Simulation summary

HSE06 on r2SCAN+rVV10 geometries predicts that anatase-phase TiO₂ with 1 Sr substituted for Ti and 1 O atom removed in a cell of 16 formula units (lowest arrangement found, stress-free) (remark: the same calculation in r2SCAN+rVV10 missed its lab check; the rutile cell is partly reconstructed; the rutile cell can't hold a distortion that may lower it; these methods wrongly put other TiO2 phases below rutile) has a total-energy difference (this phase minus rutile) of -118.0 meV per formula unit. HSE06 on r2SCAN+rVV10 geometries gives anatase TiO2 with 1 Sr for Ti and 2 interstitial H in 8 formula units (lowest arrangement found, stress-free) (remark: the same calculation in r2SCAN+rVV10 missed its lab check; the rutile cell is partly reconstructed; these methods wrongly put other TiO2 phases below rutile) a total-energy difference (this phase minus rutile) of -106.6 meV per formula unit. PBEsol predicts that α-PbO2-type TiO2 with 2 Al for Ti and 1 O vacancy in 12 formula units (lowest arrangement found, stress-free) (remark: the same calculation in r2SCAN+rVV10 missed its lab check; these methods wrongly put other TiO2 phases below rutile; the α-PbO2-type cell's phonons weren't tested) has a total-energy difference (this phase minus rutile) of -3.1 meV per formula unit. PBEsol predicts that TiO₂:Ta,N (α-PbO₂ structure, 1 Ta_Ti and 1 N_O per cell of 8 f.u.) (lowest arrangement found, stress-free) (remark: the same calculation in r2SCAN+rVV10 missed its lab check; these methods wrongly put other TiO2 phases below rutile; the α-PbO2-type cell's phonons weren't tested) has a total-energy difference (this phase minus rutile) of -20.0 meV per formula unit.